perovskite SmVO3, (121) surface
functional: r²SCAN+U
CO adsorption energy at a metal or metalloid cation site: -0.90 eV

monoclinic Li3CrV2O6 (space group C2/m, monoclinic), (100) surface
functional: r2SCAN
CO adsorption energy at a metal or metalloid cation site: -0.85 eV

Sr2FeTaO6 (space group P21/c), (001) surface
functional: r²SCAN+U
CO adsorption energy at a metal or metalloid cation site: -0.56 eV

trirutile Cr2WO6, (110) surface
functional: r²SCAN+U
CO adsorption energy at a metal or metalloid cation site: -0.87 eV

SrHfO3 (space group Pnma), (001) surface, on: cation
functional: r2SCAN
CO adsorption energy at a metal or metalloid cation site: -0.49 eV

monoclinic HfVO4 (space group P2/c, monoclinic), (010) surface, on: cation
functional: r²SCAN+U
CO adsorption energy at a metal or metalloid cation site: -0.38 eV
H2O adsorption energy at a metal or metalloid cation site: -1.10 eV
E_ads(CO) − E_ads(H2O) on a metal or metalloid ion: 0.73 eV

trigonal MgAs2O6 (space group P-31m, trigonal), (10-11) surface, on: cation
functional: r2SCAN
CO adsorption energy at a metal or metalloid cation site: -0.51 eV
H2O adsorption energy at a metal or metalloid cation site: -1.28 eV
E_ads(CO) − E_ads(H2O) on a metal or metalloid ion: 0.77 eV

tetragonal BiNiO4 (space group I41md, tetragonal), (100) surface
functional: r²SCAN+U
CO adsorption energy at a metal or metalloid cation site: -0.35 eV

tetragonal LiNiNbO4 (space group P4322, tetragonal), (110) surface, on: cation
functional: r²SCAN+U
CO adsorption energy at a metal or metalloid cation site: -0.61 eV
H2O adsorption energy at a metal or metalloid cation site: -1.02 eV
E_ads(CO) − E_ads(H2O) on a metal or metalloid ion: 0.41 eV

triclinic TiV2O4 (space group P-1, triclinic), (11-2) surface, on: cation
functional: r²SCAN+U
CO adsorption energy at a metal or metalloid cation site: -1.06 eV
H2O adsorption energy at a metal or metalloid cation site: -0.81 eV
E_ads(CO) − E_ads(H2O) on a metal or metalloid ion: -0.25 eV

monoclinic Ca2MgTeO6 (space group C2/m, monoclinic), (11-1) surface
functional: r2SCAN
CO adsorption energy at a metal or metalloid cation site: -0.37 eV

Bi2CoMnO6 (space group C2/c), (111) surface
functional: r²SCAN+U
CO adsorption energy at a metal or metalloid cation site: -0.65 eV

cubic MgMo2O4 (space group Fd-3m, cubic), (110) surface, on: cation
functional: r²SCAN+U
CO adsorption energy at a metal or metalloid cation site: -1.58 eV

monoclinic ScV2O6 (space group P21/m, monoclinic), (010) surface, on: cation
functional: r²SCAN+U
CO adsorption energy at a metal or metalloid cation site: -0.35 eV
H2O adsorption energy at a metal or metalloid cation site: -0.92 eV
E_ads(CO) − E_ads(H2O) on a metal or metalloid ion: 0.57 eV

monoclinic Ba5Nb2O9(O2) (space group C2/c, monoclinic), (001) surface
functional: r2SCAN
CO adsorption energy at a metal or metalloid cation site: -0.30 eV

triclinic Li3Ti2V3O10 (space group P-1, triclinic), (11-2) surface, on: cation
functional: r²SCAN+U
CO adsorption energy at a metal or metalloid cation site: -0.71 eV
H2O adsorption energy at a metal or metalloid cation site: -0.94 eV
E_ads(CO) − E_ads(H2O) on a metal or metalloid ion: 0.23 eV

orthorhombic FeAlTiO5 (space group Cmc21, orthorhombic), (110) surface
functional: r²SCAN+U
CO adsorption energy at a metal or metalloid cation site: -0.51 eV

cubic Ni4TiGeO8 (space group F-43m, cubic), (100) surface
functional: r²SCAN+U
CO adsorption energy at a metal or metalloid cation site: -0.63 eV

monoclinic LuMoO4 (space group P2/c, monoclinic), (010) surface, on: cation
functional: r²SCAN+rVV10
CO adsorption energy at a metal or metalloid cation site: -0.51 eV
H2O adsorption energy at a metal or metalloid cation site: -1.15 eV
E_ads(CO) − E_ads(H2O) on a metal or metalloid ion: 0.64 eV

monoclinic GdY3Fe4O12 (space group Pm, monoclinic), (001) surface
functional: r²SCAN+U
CO adsorption energy at a metal or metalloid cation site: -0.47 eV

Sr3Sc4O9 (space group R3), (01-12) surface
functional: r2SCAN
CO adsorption energy at a metal or metalloid cation site: -0.38 eV

trigonal Sr3MnTi2O9 (space group P-3m1, trigonal), (01-11) surface, on: cation
functional: r²SCAN+U
CO adsorption energy at a metal or metalloid cation site: -0.66 eV

trigonal Ca2VO3 (space group P-3m1, trigonal), (10-12) surface
functional: r²SCAN+U
CO adsorption energy at a metal or metalloid cation site: -1.16 eV

Zn2Fe3CrO8 (space group R-3m), (01-12) surface, on: cation, u: Cr 0
functional: r²SCAN+U with 0 eV on Cr
CO adsorption energy at a metal or metalloid cation site: -0.68 eV
H2O adsorption energy at a metal or metalloid cation site: -1.33 eV
E_ads(CO) − E_ads(H2O) on a metal or metalloid ion: 0.65 eV